[HSE06 on r2SCAN geometries] am-Ga2O3, O atom (bonded to 3 Ga; 3.81 Å from the defect) at interstitial H (charge -1; as a hydroxyl; nearest metals Ga at 2.4 Å, Ga at 2.4 Å, Ga at 2.5 Å, Ga at 2.8 Å and Ga at 3.2 Å) (remark: such values missed their lab check; a learned potential made the glass; metals trap two of the electrons, and in HSE06 such forms are almost never as stable as charge +1; includes a lasting rearrangement of the glass): ¹⁷O QCC (C_Q) = 6.15 MHz
[HSE06 on r2SCAN+rVV10 geometries] polar orthorhombic (Pca21) HfO2 with Mg on 3.12% of the cation sites and compensating vacancies on 1.56% of the O sites, (111) film under +3% biaxial strain, one quasirandom Hf31MgO63 supercell, lowest of the unconstrained polarization-reversal paths found, 32 f.u. reversed: calculated VBM–CBM gap (at the transition state) = 5.77 eV
[rev-vdW-DF2] the reaction Al(CH3CH(CH2)CH3)Br* → AlBr* + CH3CH(CH2)CH3* on Al-terminated Al3Ti(110) (remark: this method puts whole depositions too far uphill): ΔEr (each adsorbed species calculated separately) = 0.50 eV
[HSE06-D3(BJ)//r2SCAN+rVV10] (0001)-oriented α-Al2O3 with a hydroxylated surface, 15.3 bridge-bonded OH per nm², reaction O-H* + O-SiH2I* → (O)2SiH2* + HI (later ligand exchange; following O-H* + SiH2I2 → O-SiH2I* + HI; the grafted Si is bonded to one O of the surface), 1.37 nm² supercell (remark: r2SCAN+rVV10 missed its lab check on barriers; a lower path may exist; other bonds change too; the products lie above the transition state; the saddle covers only part of the step): overall energy barrier including desorption (largest rise from any state to a later one) = 1.15 eV
[r2SCAN ΔSCF] amorphous InGaZnO_x (In/Ga/Zn molar ratio 1/1/2), Zn atom (neighbours O at 1.92, 1.94, 2.00 and 2.05 Å; nearest metal Zn at 2.90 Å), quenched, defect-free, sample ID 6 (remark: not checked against measurements; a learned potential made the glass): core-electron binding energy shift ΔCEBE of Zn 2p from the Zn mean in the defect-free film = 0.09 eV
[PBE0-D3(BJ)//ωB97X-D3(BJ)] the gas-phase abstraction Mo(PhEt)2 + H → Mo(cyclo[C(CH2CH2)CHCHCHCHCH])(PhEt) + H2, PhEt: ethylbenzene (remark: the same calculation in ωB97M-V missed its lab check on transition metals' reaction enthalpies): ΔH_rxn at 298 K = -5.9 kJ mol⁻¹
[r2SCAN meta-GGA] LaSn2 in Cmmm, orthorhombic, r2SCAN-relaxed structure, a < c < b: G/A (ballistic) across (111) = 0.410 ×10¹⁵ S/m²
[r2SCAN+rVV10] Ru on Au(111) in pseudomorphic registry (remark: this method missed its lab check on wetting): film growth energy per atom for ML 1 with unstrained bulk metal as the reference (negative sign = wetting) = 1.69 eV, formation energy per atom of monolayer 2 relative to the unstrained bulk metal = -0.07 eV, formation energy per atom of monolayer 3 relative to the unstrained bulk metal = 0.23 eV, surface energy change Δγ at 1 ML, with the film metal referenced to its bulk = 3.71 J/m^2, Eb(1 ML) = (E_slab + N E_atom − EML/slab)/N = 4.98 eV, energy of the substrate-capped first monolayer relative to the uncapped overlayer, per film atom = -0.61 eV
[rev-vdW-DF2] CH3CCH2* → CH2CCH2* + H* on the Al-terminated θ-CuAl2(001) surface (remark: this method missed its lab check): activation energy from the adsorbed reactant = 1.50 eV
[HSE06 on r2SCAN geometries] a-InGaZnO4 (cooling rate 3 K/ps), O atom (neighbours Ga at 1.90 Å (which has 4 O), In at 2.20 Å (7 O), In at 2.21 Å (6 O), In at 2.57 Å (6 O); 3.27 Å from the defect) at an O vacancy (charge 0; the missing O was bonded to 2 Ga and 1 Zn; nearest metals Ga at 1.4 Å, Zn at 1.4 Å, Ga at 2.1 Å, Zn at 3.5 Å and Zn at 3.6 Å) (remark: such values missed their lab check; a learned potential made the glass): ¹⁷O QCC (C_Q) = 1.50 MHz, electric field gradient asymmetry parameter = 0.76
[HSE06-D3(BJ)//r2SCAN+rVV10 with a ωB97M-V cluster correction] H/Si(111) at a coverage of one H on every top-layer Si atom, etch step (*Si)3Si• + HCl(g) → (*Si)3SiCl + H(g) (the dangling bond taking Cl from HCl), cell area 1.15 nm² (remark: not checked against measurements): energy change on adsorption of the intact reactant (negative if bound) = -0.13 eV, reaction energy ΔEr (free reactants → free products) = 0.21 eV, reaction energy ΔEr (free reactants to adsorbed products, desorption excluded) = 0.25 eV, desorption energy E_des of the volatile product = -0.04 eV
[transition-state theory on HSE06-D3(BJ)//r2SCAN+rVV10] amorphous SiO2 with 4.1 OH per 100 Å² of surface, reaction O-H* + Ru(EtCp)2 → O-Ru(EtCp)* + EtCpH (Ru(EtCp)2 = bis(ethylcyclopentadienyl)ruthenium) at a full inhibitor layer of hexamethyldisilazane (bound by SiMe3(NHSiMe3) + H* → SiC3H9* + SiC3H11N; 2.8 per nm²), less one molecule per cell,, 1.45 nm² supercell, gas pressure 10 Pa (remark: not checked against measurements; one patch of a glass that a learned potential made; the slab has a lower form; with estimated vibrations): log10 of the site-normalised net rate (s⁻¹) at 150 °C, parallel reactions not considered = -25.1, log10 of the site-normalised net rate (s⁻¹) at 250 °C, parallel reactions not considered = -21.0, log10 of the site-normalised net rate (s⁻¹) at 350 °C, parallel reactions not considered = -18.1
[a collision-limit estimate on CCSD(T)//PBE0-D3(BJ) with Lindemann falloff] gas-phase reaction Al(EtCp)I2 → Al(cyclo[C(CH2)CHCHCHCH])I2 + CH3 (remark: not checked against measurements): common logarithm of an upper bound to k in s⁻¹ at 300 °C, N2 bath gas at 100 Pa = -11.2
[r2SCAN ΔSCF on r2SCAN+rVV10 geometries] bare h-La2O3(0001), C atom (in CH3O; bonded to 3 H and O, and to La of the surface) of reacted MeOH (split into CH3O (on La) and H (on La and O)), at a coverage of 0.83/nm² (remark: its lab check passed, but had no case like this; other products may be lower; a little less sure, as it converged slowly): carbon 1s ionisation energy referred to the adsorbate-free surface's vacuum level after calibration against a single measured line = 290.78 eV
[HSEsol] MgO in Fm-3m, vacancy of Mg next to interstitial H, in its lowest form at each charge (remark: not checked against measurements): P_min (q = -1, EF at VBM), lowest principal value of the elastic dipole tensor Pij (P > 0 for expansion) = 0.0 eV, second-largest principal value of the elastic dipole tensor Pij at q = -1 with the Fermi level at the valence band edge (positive sign for expansion) = 3.6 eV, highest principal component of the elastic dipole tensor, P_max (charge state -1, Fermi level at the valence band maximum, positive for expansion of the host) = 3.6 eV
[r2SCAN meta-GGA] amorphous In-Ga-O with In:Ga = 3:1, In atom (bonded to 6 O; 2.62 Å from the defect) at an O vacancy holding two H (charge +2; as one H on metal and a hydroxyl; the missing O was bonded to 2 In and 2 Ga; nearest metals Ga at 2.0 Å, In at 2.2 Å, Ga at 2.2 Å, In at 2.7 Å and Ga at 3.4 Å) (remark: not checked against measurements; a learned potential made the glass; without the cell's charged background, about 0.2 eV higher per unit of positive charge; with the core hole its sign may differ): initial-state indium 1s core-electron binding energy minus its mean value in the film without defects = 0.09 eV, initial-state contribution to the In 1s binding energy shift, referenced to the same atom with no defect present = 0.38 eV
[r2SCAN meta-GGA] Ir in Fm-3m, cubic, Hf substituting for Ir at the (111) coherent twin boundary: Bader charge of Hf at the site nearest the fault plane = 1.84 e, d_min(Hf–X) at the site nearest the fault plane, X = any neighboring atom = 2.738 angstrom, Bader charge on Hf in the bulk-like region far from the fault = 1.84 e, shortest bond length of Hf in the bulk-like region away from the fault = 2.733 angstrom, relaxation volume at a bulk-like site far from the fault plane = 4.6 Å3
[ωB97M-V without VV10//ωB97X-D3(BJ)] gaseous Fe(C2Me2)(CO)3, name: (2-butyne)tricarbonyliron (remark: not checked against measurements): mean static electronic polarisability = 18.3 Å3
[r2SCAN meta-GGA] polar orthorhombic (Pca21) Hf0.5Zr0.5O2 with Y on 12.5% of the cation sites and compensating vacancies on 3.12% of the O sites, zero stress, one Hf14Zr14Y4O62 SQS supercell, best unconstrained minimum-energy path found for switching 32 f.u. (remark: not checked against measurements): ferroelectric switching barrier = 66.1 meV per formula unit
[PBEsol ΔSCF on HSE06 geometries] SiO2/4H-SiC stack with (0001) and (000-1) interfaces (model 2), C atom (bonded to 4 Si at 1.89 to 1.94 Å; 1.9 Å from the defect's centre; 1.3 Å into the 4H-SiC from the interface at the Si face (0001) of 4H-SiC) at a Si dangling bond (backed by three C) (charge 0; spin moment 1 μB; 0.8 Å into the 4H-SiC from the interface at the Si face (0001) of 4H-SiC) in a stack (remark: atoms' shifts narrowly missed their lab check; one small model of the interface): ΔE_init(C 1s) relative to the mean binding energy inside defect-free 4H-SiC = 0.23 eV, screening contribution to the C 1s binding-energy shift, referenced to the average peak position inside the 4H-SiC without the defect = 0.03 eV
[r2SCAN+rVV10] rutile SnO2(110) fluorinated to a coverage of 9.3 F atoms/nm², ligand transfer F* + AlCl(CH3)2 → CH3* + AlFCl(CH3), which hands CH3 to a top Sn atom (originally bonded to 5 O and 1 F), 1.29 nm² supercell (remark: other bonds change too; sensitive to the slab's thickness): carbon-tin distance in the transition-state geometry, for the bond that forms = 2.76 angstrom, aluminum-fluorine distance in the transition-state geometry, for the bond that forms = 1.75 angstrom, Al-C separation at the saddle point (bond broken in the reaction) = 2.07 angstrom, F-Sn separation at the saddle point (bond broken in the reaction) = 2.38 angstrom, lower-bound estimate of the imaginary harmonic frequency at the transition state = 221 cm^-1
[ωB97M-V/SMD//B3LYP-D4] SiGe cluster model Si(GeH3)(OH)2-H undergoing Si-H oxidation by aqueous HO2⁻, stepwise oxidative pathway, 1 M etchant, 3 added explicit waters (remark: this method missed its lab check): ΔGRC relative to isolated reactants (T = 25 °C) = -12.7 kJ mol⁻¹, free energy of the Si–O bond-forming transition state TS1 relative to the isolated reactants at 25 °C = 17.3 kJ mol⁻¹, free energy of the adduct intermediate relative to the isolated reactants at 25 °C = -4.0 kJ mol⁻¹, G(TS2) − G(separated reactants) at 25 °C (TS2: H–O formation, Si–H and O–O cleavage) = 48.9 kJ mol⁻¹, G(product complex) − G(separated reactants) at 25 °C = -459.3 kJ mol⁻¹
[HSE06 hybrid DFT] θ-TaN in P-6m2 (remark: not checked against measurements): ρλ along the a axis at constant λ = 245 ×10⁻¹⁶ Ω m², ρ₀λ product along c (constant mean free path approximation) = 523 ×10⁻¹⁶ Ω m², orientation-averaged ρ₀λ figure of merit in the constant-mean-free-path approximation = 298 ×10⁻¹⁶ Ω m²
[r2SCAN with spin–orbit coupling + Boltzmann transport] rock salt ZrN (remark: the same calculation in r2SCAN missed its lab check; the phonons aren't converged): electron-phonon resistivity ρe-ph at T = 295 K = 14.3 μΩ-cm, electron-phonon resistivity ρe-ph at T = 373 K = 19.2 μΩ-cm, electron-phonon resistivity ρe-ph at T = 673 K = 37.0 μΩ-cm
[PBE0-D3(BJ)//ωB97X-D3(BJ)] homogeneous gas-phase protolytic reaction between RhCl(CO)2 and H2O2 producing Rh(OOH)(CO)2 and HCl (remark: the same calculation in ωB97M-V missed its lab check on transition metals' reaction enthalpies): ΔH_rxn at 298 K = 20.3 kJ mol⁻¹
[PBEsol ΔSCF on r2SCAN geometries] monoclinic HfO2 in P21/c, In on Hf's site next to a vacancy of O, charge +1, on the O site with 3 Hf at 2.04 to 2.14 Å, atom: In with 6 O at 2.09 to 2.27 Å, part of the defect (remark: such values missed their lab check, which had only other elements): In 3d core-level shift with respect to In_Hf in the -1 charge state = 0.80 eV
[r2SCAN-D4/SMD//B3LYP-D4] Si–O bond cleavage in the silicon oxynitride cluster model SiF3-OSi(NH2)3 by HF2⁻ in aqueous solution, extra explicit waters: 3, etchant: 1 M, mechanism: associative, path: alternative to the lowest found (remark: this method missed its lab check; rough, as a constrained structure stands in for a saddle): Gibbs free energy barrier at 25 °C (largest rise from the reactants or any preceding minimum) = 60.6 kJ mol⁻¹
[LAK on r2SCAN geometries] amorphous InGaZnO_x (In/Ga/Zn molar ratio 3/1/2), In atom (bonded to 5 O; to 6 O without the defect; 2.95 Å from the defect) at interstitial H (charge -1; as a hydroxyl; nearest metals In at 2.3 Å, In at 2.4 Å, In at 2.4 Å, In at 2.8 Å and In at 2.9 Å) (remark: such values missed their lab check, which had only other elements; a learned potential made the glass; it may ionize in a larger cell; metals trap two of the electrons, and in HSE06 such forms are almost never as stable as charge +1): ¹¹⁵In NMR quadrupolar coupling parameter C_Q = 265 MHz
[r2SCAN+rVV10] a-Si3N4 surface at coverages of 4.3 nm⁻² for NH2 and 4.3 nm⁻² for NH, surface Si atom (bonded to 4 N; 3.6 Å below the adsorbate-free surface's top heavy atom) beside intact adsorbed Zr(NMe2)4, at a coverage of 0.86/nm² (remark: one small patch, and a learned potential made the glass; the surface is metastable, as it has a lower form; partly dissociated, with a bond stretched by over 18%; a bond of the surface opens): minimum bond distance r_min(Si–N) = 1.73 angstrom, largest bonded Si–N distance = 1.78 angstrom
[ωB97M-V/SMD//B3LYP-D4] first intermediate for Ge-Sn bond breaking with aqueous HF2⁻ as the etching species (GeSn represented by the Ge(OH)3-SnH3 cluster), 3 further explicit waters, etchant at 1 mol/L, associative path; at this point: adduct: Wiberg index of the scissile Ge–Sn bond to the leaving group = 0.87, intrinsic atomic orbital (IAO) charge on the Ge center = 1.29 e, net atomic charge of the leaving Sn from IAO population analysis = 0.50 e, Wiberg bond index of the newly formed Ge–F bond = 0.41
[RPBE] Cu at the Σ13 (431)[-111] symmetric tilt grain boundary in bcc Mo, one solute atom per 1.01 nm² (remark: only its sign in r2SCAN was checked against measurements): solute-induced change in the work of separation per solute atom in the Rice-Wang model, lowest-energy site on either fracture surface (negative = embrittling) = -0.67 eV
[ωB97M-V//ωB97X-D3(BJ)] gas-phase reaction e + SnF3(OH) → OH⁺ + SnF3 + 2e (remark: not checked against measurements): thermochemical threshold at 0 K = 16.58 eV